Computed values

Compound & Space group & Case & Theory & Remark & Result \\
\hline
SrAgCuSiSe$_{4}$ & I$\bar{4}$, No. 82 & - & r2SCAN+rVV10 & - & formation energy -0.86 eV per atom \\
GdRuO$_{4}$ & Pc, No. 7 & - & DFT-HSE06 & - & computed least direct gap 2.27 eV; computed band gap with spin-orbit coupling 2.14 eV \\
La2Cu2O5 & Pbam & - & r2SCAN+U & - & density 7.06 g/cm³; energy above competing phases 33 meV/atom \\
BiInS$_{2}$ & P2$_{1}$/m, No. 11 & - & DFT-HSE06 & - & computed band gap 0.00 eV \\
NiAuSn$_{2}$Bi$_{4}$ & P3m1, No. 156 & NM calculation & r2SCAN+rVV10 & - & density 10.07 g/cm³; cohesive energy 3.30 eV/atom; states at Fermi level 0.34 per eV per atom \\
tetragonal spinel CoV$_{2}$O$_{4}$ & - & u: 7.8, double counting: fixed, bands: pbesol, kelvin: 600 & PBEsol+DMFT at 600 K with U = 7.8 eV and a fixed double counting & - & magnetic ions' share of the states at the poorer edge of the gap by DMFT, taken as 0 if there is no gap or a wide band sets it 82 % \\
double perovskite La$_{2}$NiIrO$_{6}$ & - & - & r2SCAN+U & not an altermagnet & spin polarisation of a current along its best direction 0.00 %; largest altermagnetic splitting 0.00 eV; mean altermagnetic splitting 0.000 eV \\
CsMn$_{4}$AsTe$_{3}$ & Amm2, No. 38 & - & r2SCAN+rVV10 & - & density 4.54 g/cm³; energy above competing phases 31 meV/atom; cohesive energy 3.49 eV/atom \\